DFT results

## SiC (P63mc), B on C's site at the quadruple Shockley stacking fault (4,4) on (0001), 4H polytype, Zhdanov numbers counted towards the Si face, charge -1, relative to its cubic site in the bulk on the polar fault's lower-energy side
PBEsol on rescaled r²SCAN geometries (VASP) results
remark: not checked against measurements; uncertain by about 0.01 eV from the potential step across the fault
site energy (0.9 Å from the fault's middle towards the cation face, in hexagonal stacking): 0.198 eV
site energy (1.6 Å from the fault's middle towards the anion face, in cubic stacking): 0.134 eV

## Al (#225), tin on an aluminum site at a coherent twin boundary (CTB) on (111), referenced to the corresponding site in the bulk crystal
r²SCAN (VASP) results
remark: not checked against measurements
site energy (0.0 Å from the fault's middle, in hexagonal stacking): -0.082 eV
site energy (2.3 Å from the fault's middle, in cubic stacking): -0.003 eV
site energy (4.6 Å from the fault's middle, in cubic stacking): -0.009 eV
site energy (6.9 Å from the fault's middle, in cubic stacking): -0.009 eV

## GaP (F-43m), Se on P's site at the coherent twin boundary on (111), a rotation twin, charge +1, relative to its site in the bulk on the polar fault's lower-energy side
PBEsol on rescaled r²SCAN geometries (VASP) results
remark: not checked against measurements; uncertain by about 0.005 eV from the potential step across the fault
site energy (1.2 Å from the fault's middle towards the cation face, in hexagonal stacking): -0.024 eV
site energy (2.0 Å from the fault's middle towards the anion face, in cubic stacking): -0.001 eV

## GaAs (F-43m), Si on Ga's site at the extrinsic stacking fault on (111), charge +1, relative to its site in the bulk on the polar fault's lower-energy side
r²SCAN (VASP) results
remark: not checked against measurements; uncertain by about 0.005 eV from the potential step across the fault
site energy (1.2 Å from the fault's middle towards the anion face, in cubic stacking): -0.015 eV
site energy (2.0 Å from the fault's middle towards the cation face, in hexagonal stacking): 0.004 eV
site energy (4.5 Å from the fault's middle towards the anion face, in hexagonal stacking): 0.007 eV
site energy (5.3 Å from the fault's middle towards the cation face, in cubic stacking): -0.015 eV
site energy (8.6 Å from the fault's middle towards the cation face, in cubic stacking): -0.002 eV

## Si (#227), Na interstitial at the (111) coherent twin boundary, net charge +1, measured from its minimum-energy position in the bulk
r²SCAN (VASP) results
remark: not checked against measurements
site energy (0.0 Å from the fault's middle, beside 6 Si): -0.722 eV
site energy (2.8 Å from the fault's middle, beside 4 Si): -0.011 eV
site energy (3.5 Å from the fault's middle, beside 4 Si): -0.007 eV
site energy (9.1 Å from the fault's middle, beside 4 Si): 0.000 eV

## Ge (#227), interstitial iron atom at an extrinsic-type stacking fault lying in the (111) plane, net charge 0, measured from its minimum-energy position in the bulk
PBEsol on rescaled r²SCAN geometries (VASP) results
remark: not checked against measurements; the reference site may not be converged
site energy (0.5 Å from the fault's middle, beside 4 Ge): -0.019 eV
site energy (3.3 Å from the fault's middle, beside 6 Ge): -0.169 eV

## Ni (#225), Au impurity on the (111) surface, referenced to gold replacing a surface-layer nickel atom in the middle of the terrace, one solute per 7.3 Å of step, on unreconstructed vicinal (332) with terraces of width 11.3 Å and close-packed B steps exposing triangular microfacets
GGA-PBEsol results
remark: not checked against measurements
site energy (in place of a step-edge Ni atom): -0.21 eV
site energy (in place of a top-layer Ni atom at the step's foot): 0.59 eV
site energy (attached to the step as an adatom, with the extra Ni atom at the bulk's energy): 0.07 eV
site energy (as an adatom on the terrace, with the extra Ni atom at the bulk's energy): 0.77 eV

## InP (#216), tin on an indium site at a coherent twin boundary (CTB) on (111), rotational twin, +1 charge state, energy zero at its bulk site on the lower-energy side of the polar interface
PBEsol on rescaled r²SCAN geometries (VASP) results
remark: not checked against measurements; uncertain by about 0.005 eV from the potential step across the fault
site energy (1.3 Å from the fault's middle towards the anion face, in hexagonal stacking): 0.014 eV
site energy (2.1 Å from the fault's middle towards the cation face, in cubic stacking): -0.002 eV

## Ru (#225), Pd_Ru at the (111) intrinsic stacking fault, referenced to the corresponding site in the bulk crystal
PBEsol on rescaled r²SCAN geometries (VASP) results
remark: not checked against measurements
site energy (1.1 Å from the fault's middle, in hexagonal stacking): 0.419 eV
site energy (3.2 Å from the fault's middle, in cubic stacking): 0.089 eV
site energy (5.4 Å from the fault's middle, in cubic stacking): -0.048 eV

## Al3Sc (#221), tantalum on a scandium site at a coherent twin boundary (CTB) on (111), reflection twin boundary, value at this site minus that at its bulk site
r²SCAN (VASP) results
remark: not checked against measurements; the reference site may not be converged
site energy (0.0 Å from the fault's middle, beside 12 Al): 0.100 eV
site energy (2.3 Å from the fault's middle, beside 12 Al): 0.015 eV
site energy (4.7 Å from the fault's middle, beside 12 Al): 0.045 eV

## BP (F-43m), As on P's site at the coherent twin boundary on (111), a rotation twin, charge 0, relative to its site in the bulk
PBEsol on rescaled r²SCAN geometries (VASP) results
remark: not checked against measurements
site energy (1.0 Å from the fault's middle towards the cation face, in hexagonal stacking): -0.046 eV
site energy (1.6 Å from the fault's middle towards the anion face, in cubic stacking): -0.001 eV

## Ag (#225), Cd_Ag at the (111) intrinsic stacking fault, referenced to the corresponding site in the bulk crystal
r²SCAN (VASP) results
remark: not checked against measurements
site energy (1.2 Å from the fault's middle, in hexagonal stacking): -0.011 eV
site energy (3.6 Å from the fault's middle, in cubic stacking): -0.001 eV
site energy (5.9 Å from the fault's middle, in cubic stacking): 0.002 eV
site energy (10.7 Å from the fault's middle, in cubic stacking): 0.001 eV

## C (#227), Si_C at the (111) intrinsic stacking fault, defect charge 0, its bulk site taken as zero
HSE06 on r²SCAN geometries (VASP) results
remark: not checked against measurements
site energy (0.3 Å from the fault's middle, in hexagonal stacking): -0.389 eV
site energy (1.8 Å from the fault's middle, in hexagonal stacking): -0.182 eV

## AlP (#216), Ge_Al at the (111) intrinsic stacking fault, q = +1, with respect to the same defect in the bulk on the polar fault's low-energy side
HSE06 on r²SCAN geometries (VASP) results
remark: not checked against measurements; uncertain by about 0.005 eV from the potential step across the fault
site energy (0.4 Å from the fault's middle towards the cation face, in hexagonal stacking): 0.055 eV
site energy (2.8 Å from the fault's middle towards the anion face, in hexagonal stacking): 0.074 eV
site energy (3.6 Å from the fault's middle towards the cation face, in cubic stacking): 0.018 eV

## AlSb (#216), Ca_Al at the (111) intrinsic stacking fault, q = -1, with respect to the same defect in the bulk on the polar fault's low-energy side
HSE06 on r²SCAN geometries (VASP) results
remark: not checked against measurements; uncertain by about 0.005 eV from the potential step across the fault
site energy (0.5 Å from the fault's middle towards the cation face, in hexagonal stacking): -0.118 eV
site energy (3.1 Å from the fault's middle towards the anion face, in hexagonal stacking): -0.043 eV

## GaSb (#216), Tl_Ga at the (110) APB, defect charge 0, its bulk site taken as zero
r²SCAN (VASP) results
remark: not checked against measurements
site energy (1.0 Å from the fault's middle, beside 1 Ga and 3 Sb): -0.072 eV
site energy (3.3 Å from the fault's middle, beside 4 Sb): -0.011 eV
site energy (5.4 Å from the fault's middle, beside 4 Sb): 0.005 eV

## Au (#225), Pt_Au at the (111) intrinsic stacking fault, referenced to the corresponding site in the bulk crystal
r²SCAN (VASP) results
remark: not checked against measurements
site energy (1.2 Å from the fault's middle, in hexagonal stacking): 0.059 eV
site energy (3.6 Å from the fault's middle, in cubic stacking): 0.025 eV
site energy (6.0 Å from the fault's middle, in cubic stacking): 0.005 eV
site energy (10.7 Å from the fault's middle, in cubic stacking): 0.000 eV